r²SCAN gives intermetallic CaMg₃Rh₄ in P4/mmm, no. 123 a plasma energy ħω_p of 5.85 eV, an rms band velocity at the Fermi level of 6.57 ×10⁵ m/s, an interconnect figure of merit ρλ of 9.78 ×10⁻¹⁶ Ω m², a min. plasma freq. of 5.80 eV, a largest principal plasma frequency of 5.87 eV and a ρ0λ along the best axis of 9.58 ×10⁻¹⁶ Ω m². r2SCAN+rVV10 predicts that niobium nickel telluride (NbNiTe₅) in Cmcm, no. 63 has a plasma energy ħω_p of 2.95 eV, an rms band velocity at the Fermi level of 5.95 ×10⁵ m/s, an interconnect figure of merit ρλ of 36.4 ×10⁻¹⁶ Ω m², a min. plasma freq. of 1.40 eV, a largest principal plasma frequency of 4.05 eV and a ρ0λ along the best axis of 21.3 ×10⁻¹⁶ Ω m². r²SCAN gives YTa2N4 in Cmcm a plasma energy ħω_p of 2.83 eV, an rms band velocity at the Fermi level of 4.59 ×10⁵ m/s, an interconnect figure of merit ρλ of 34.2 ×10⁻¹⁶ Ω m², a min. plasma freq. of 1.40 eV, a largest principal plasma frequency of 4.41 eV and a ρ0λ along the best axis of 16.4 ×10⁻¹⁶ Ω m². r²SCAN gives La₄C₂N₅ in C2/m, no. 12 a plasma energy ħω_p of 2.52 eV, an rms band velocity at the Fermi level of 3.76 ×10⁵ m/s, an interconnect figure of merit ρλ of 30.5 ×10⁻¹⁶ Ω m², a min. plasma freq. of 1.46 eV, a largest principal plasma frequency of 3.24 eV and a ρ0λ along the best axis of 20.4 ×10⁻¹⁶ Ω m². r²SCAN predicts that rhodium silicide (Rh₁₂Si₅) in I4/m, no. 87 has a plasma energy ħω_p of 2.80 eV, an rms band velocity at the Fermi level of 2.21 ×10⁵ m/s, an interconnect figure of merit ρλ of 15.7 ×10⁻¹⁶ Ω m², a min. plasma freq. of 2.11 eV, a largest principal plasma frequency of 3.83 eV and a ρ0λ along the best axis of 9.32 ×10⁻¹⁶ Ω m². r²SCAN predicts that intermetallic Hf₂Pd₄ZnAl in P-3m1, no. 164 has a plasma energy ħω_p of 4.77 eV, an rms band velocity at the Fermi level of 5.03 ×10⁵ m/s, an interconnect figure of merit ρλ of 11.7 ×10⁻¹⁶ Ω m², a min. plasma freq. of 4.03 eV, a largest principal plasma frequency of 5.10 eV and a ρ0λ along the best axis of 10.5 ×10⁻¹⁶ Ω m². r²SCAN gives intermetallic Fe₅Rh₆Zn in Immm, no. 71 a plasma energy ħω_p of 4.71 eV, an rms band velocity at the Fermi level of 4.43 ×10⁵ m/s, an interconnect figure of merit ρλ of 15.7 ×10⁻¹⁶ Ω m², a min. plasma freq. of 4.62 eV, a largest principal plasma frequency of 4.84 eV and a ρ0λ along the best axis of 13.5 ×10⁻¹⁶ Ω m². r²SCAN gives dysprosium ruthenium silicide (DyRuSi) in Pnma, no. 62 a plasma energy ħω_p of 2.89 eV, an rms band velocity at the Fermi level of 2.70 ×10⁵ m/s, an interconnect figure of merit ρλ of 17.7 ×10⁻¹⁶ Ω m², a min. plasma freq. of 2.06 eV, a largest principal plasma frequency of 3.59 eV and a ρ0λ along the best axis of 12.7 ×10⁻¹⁶ Ω m².